First-principles data

DFT (r2SCAN) predicts that orthorhombic Sr4SeTe3 (Cmmm) ([100] axis strained uniaxially by -1.2%) (remark: doubtful) has a mean electron mass of 0.36 m_e.